formula & symmetry & functional & shortest Zn–Zn distance [angstrom] & nearest-neighbour Pd–Zn distance [angstrom] & nearest-neighbour La–Zn distance [angstrom] \\
\hline
tetragonal LaPdZn₆ & P4/mmm & DFT (r2SCAN) & 2.43 & 2.56 & 3.33 \\